DFT results

| formula | system | theory | remark | solution energy (taking up bixbyite Sm2O3 and giving off monoclinic HfO2) [eV per Sm] | change on doping in the vacuum-level step (face near the dopants minus far face) [eV] |
|---|---|---|---|---|---|
| isolated slab with 6 metal-atom layers built from bulk P21/c HfO2 in the (-111) orientation | bare, doped with 2 Sm for Hf and 1 O vacancy per 44 Å² cell, dopants in the second cation layer | r2SCAN+rVV10 | not checked against measurements | 0.527 | 0.03 |